At the r2SCAN+U level, Pu2Br3F2 in C2/m, no. 12 shows a per-atom electron population of the occupied Pu(6d) states of 1.0, a mean energy of the filled plutonium 6d states measured from the valence band edge of -5.81 eV, a per-atom electron population of the occupied Pu(5f) states of 5.6, a mean energy of the filled plutonium 5f states measured from the valence band edge of -1.31 eV, a per-atom electron population of the occupied Br(4p) states of 5.3 and a mean energy of the filled bromine 4p states measured from the valence band edge of -4.60 eV.
According to r2SCAN shifted to the HSE06 gap, BaGeO2S in Cmcm has a refractive index n (λ → ∞) of 1.92, a high-frequency dielectric constant ε∞ of 3.69, a real part of the complex refractive index at 589 nm of 1.96, a Δn (long-wavelength limit) of 0.029, a 589 nm birefringence of 0.035 and an Abbe value of 31.
At the r2SCAN level, Ti4N3 in I4/mmm, no. 139 shows an unscreened Drude plasma frequency ħω_p of 3.90 eV, a minimum unscreened plasma energy over polarizations of 3.48 eV, an energy of the lowest plasmon mode of 12.57 eV, a plasmonic figure of merit −ε′/ε″ at 633 nm of 0.30, a solar absorptance αs (opaque) of 39 % and a luminous transmittance of a 10 nm thick film of 26 %.
At the r2SCAN level, CsCl-type NdTl shows a R(450 nm) of 62 %, a R(550 nm) of 63 %, a R(633 nm) of 62 % and a R(650 nm) of 62 %.
At the r2SCAN level, Zn3P2S8 in P-4n2, no. 118 shows a mh* (ab plane) of 1.6 m0 and a hole effective mass along the c axis of 0.95 m0.
At the r2SCAN+rVV10 level, La4SiAs2S in P2/m, no. 10 shows a per-atom electron population of the occupied La(5d) states of 2.0, a per-atom electron population of the occupied La(4f) states of 0.2, a La 4f-band center vs. EF (occupied states) of -1.54 eV, a per-atom electron population of the occupied Si(3p) states of 3.1, a Si 3p-band center vs. EF (occupied states) of -0.86 eV and a per-atom electron population of the occupied As(4s) states of 1.5.
According to r2SCAN, ZrVW in Imma (remark: metallic, and in good metals electrons carry most of the heat) has an electronic part of the thermal conductivity at room temperature derived from the electrical resistivity via the W–F law of 21 W/(m·K), a B/G of 3.56, a speed of longitudinal sound waves of 4.84 km s⁻¹, a S-wave velocity VS of 2.19 km s⁻¹, an average acoustic velocity of 2.47 km s⁻¹, a θD of 283 K and a κ_min of 0.76 W/(m·K).
At the r2SCAN level, Y2Ni3RuP4 in P-4m2, no. 115 shows an electric field gradient (EFG) Vzz at yttrium nuclei of 1.03 ×10²¹ V/m², an asymmetry parameter of the electric field gradient at Y of 0.37, an electric field gradient (EFG) Vzz at ruthenium nuclei of -7.57 ×10²¹ V/m², an asymmetry parameter of the electric field gradient at Ru of 0.00, a magnitude of the Ru quadrupole coupling constant of 84.2 MHz and a highest ν_NQR(Ru) of 25.3 MHz.